- Mo3WO12 (molybdenum tungsten oxide) (Cm), +2.4% (001) biaxial strain, out-of-plane dimension fixed: HSE06+BSE Eb (lowest direct exciton) 0.509 eV
- In2Al2NSb3 (Amm2): HSE formation energy from the elements -0.10 eV/atom
- intermetallic Mg6La4CdAg (Fmm2): r²SCAN+SOC calculated bandgap energy 0.00 eV
- intermetallic TiAu4 (I4/m), +0.75% uniaxial deformation along [100]: EAM (force field) volume 17.4 A^3/atom